formula; space group; system; method; remark; substitution energy [eV]
15R-silicon carbide; R3m, #160; bismuth incorporated on the silicon sublattice (Bi_Si) (site 3 of 5), 1-in-20 replacement; DFT-LDA; doubtful: it includes the strain energy of another functional's geometry; 6.42
calcium orthostannate; Pbam, #55; yttrium incorporated on the calcium sublattice (Y_Ca), 1-in-8 replacement; HSE06 hybrid DFT; doubtful: it includes the strain energy of another functional's geometry; 0.15
Pt8Ga; I4/mmm; Ni substituting for Pt (next to 2 Ga and 10 Pt), 1 in 24; DFT (PBEsol); -; -0.16
Sn3Ge8Si3; Cm, #8; aluminum incorporated on the germanium sublattice (Al_Ge) (site 5 of 8), 1-in-16 replacement; r2SCAN meta-GGA; -; 0.05
Li2CuRhO4; P2/m; Al substituting for Cu, 1 in 4; DFT-LDA; doubtful: it includes the strain energy of another functional's geometry; -6.54
LiInSi2O6 pyroxene; -; aluminum incorporated on the silicon sublattice (Al_Si), 1-in-8 replacement; DFT (PBEsol); doubtful; 2.64
VW3Cr4; P4/mmm; Ti substituting for V, 1 in 4; MACE-MPA-0 (machine-learned potential); -; 0.19
Sn5Ge7Si4; P3m1; Al substituting for Sn (next to 3 Si and 1 Sn), 1 in 15; HSE06 hybrid DFT; doubtful; -0.37